HISS run on monoclinic Bi2AgSe3Cl (P21/m), (010) facet, slab thickness = 4.1 Å finished: calculated minimum direct band gap = 2.512 eV
optB86b-vdW run on MoMn2Ga (Fm-3m), (110) surface, 8.2 Å film (remark: doubtful) finished: magnetization M = 1.14 μB/atom